Formula	Space group	Theory	Result
monoclinic Ba5O4(O2)	Cm	r2SCAN, of the electrons alone, at long wavelengths	refractive index 1.956; birefringence 0.051
monoclinic Be2(NO2)F5	C2	optB86b-vdW	formation energy -2.23 eV/atom